Compound, Case, Theory, Remark, Harmonic wavenumber [cm-1]
otherwise H-terminated Si(110), "band of the symmetric Si-H stretch of SiH3 bonded to Si (one mode per cell) at the reacting site after the step SiH3Cl(g) → SiH3* + Cl* (at two bonded surface atoms (bare Si and bare Si)), supercell cross-section 1.3 nm²", rev-vdW-DF2, the product may have lower forms, 2128
amorphous SiO2 with 4.1 OH/nm², "band of the symmetric Si-O stretch of OH bonded to Si (mixed with the Si-O stretch of OH bonded to Si; motion of the slab's own bonds; one mode per cell), supercell cross-section 1.5 nm²", HSE06-D3(BJ), "such values missed their lab check in r2SCAN+rVV10; one small patch, and a learned potential made the glass", 911